DFT results

RbKBr2 (Fm-3m) / r2SCAN / lowest optical phonon at the zone centre (negative if imaginary) 81.88 cm⁻¹
ordered In0.125Ga0.875As (R3m, #160) / r2SCAN / density 5.322 g/cm³ / mean distance to the nearest neighbour 2.461 Å / lattice constant a 4.045 Å / lattice constant c 79.44 Å / mean distance from the As site to its 4 nearest neighbours 2.480 Å
ordered PbSe0.5Te0.5 (P4/nmm, #129), under biaxial strain of +1.6% in the (001) plane / PET-OMat-S (machine-learned potential) (remark: without LO-TO splitting) / highest zone-center phonon 123 cm-1
Na2GeTeO6 (R-3, #148), cell parameters taken from Na2TiTeO6 / WC / calculated band gap 0.8 eV
Ca2Al2Se5 (Ima2, #46) / LDA (remark: doubtful) / hole mass (harmonic mean over directions) 0.516 m_e
Ag2IrNiCu2Al2 (P-4m2, #115) / r2SCAN / formation energy -0.1 eV/atom
Zr2PtPdGa2 (P-6m2, #187) / PBEsol+DMFT / largest lasting moment of a d shell in the paramagnet 0.024 μB / largest instantaneous moment of a d shell 0.797 μB / mass enhancement of the quasiparticles 1.003
PdSnS3 (C2/m, #12) / r2SCAN+rVV10 / density 4.577 g/cm³ / mean distance to the nearest neighbour 2.369 Å / lattice constant a 14.73 Å / lattice constant b 3.596 Å / lattice constant c 9.240 Å / β of the conventional cell 107.7 °
hcp Ir (P63/mmc) / WC (remark: doubtful) / mean Fermi velocity 5.273 10⁵ m/s
InHgBi2P2 (Pm, #6) / PET-OMat-S (machine-learned potential) / formation energy 0.1 eV/atom
Pb2MgSnTe4 (R3m, #160), under biaxial strain of +2% in the (11-20) plane, other dimensions fixed / mBJ / calculated band gap 0.8 eV
ordered LuCl1.5I1.5 (P-6, #174) / SG4 (remark: doubtful: it includes the strain energy of another functional's geometry) / formation energy -1.7 eV/atom